{"formula": "scandium hafnium nitride ScHf4N4", "sg": "I4/m", "xc": "r2SCAN meta-GGA", "a-axis lattice constant [Å]": 7.185, "cell parameter along the c axis [Å]": 4.496}